Simulation summary

[Ni(C2O4)(H2O)4](aq), octahedral, triplet, ligand bound by 2 carboxyl O; ligand, in any protonation state: oxalate by B3LYP-D4/C-PCM with no outer waters → Ni–O(carboxyl) distance 2.032 Å, shortest Ni–Ow bond distance 2.102 Å, length of the longest nickel–water bond 2.115 Å